r2SCAN predicts that S diffusion along the coincidence interface of Cu(111) with Si-terminated 3C-SiC(111) (matched at 13:9 surface cells, rotated by 13.9°, SiC strained by -1.4% and -1.4%) (remark: this method missed its lab check; an idealized interface; may depend on the cell's width) has a migration barrier of the S interstitial or interstitialcy (along [-101]) of 1.31 eV and a migration barrier of the S interstitial or interstitialcy (along [1-21]) of 1.31 eV.